Computed values

MgTiF6 (space group Fm-3m) / DFT-r2SCAN / ΔHf -3.76 eV atom⁻¹
CaC6 (space group R-3m) / DFT-r2SCAN / ΔHf -0.06 eV atom⁻¹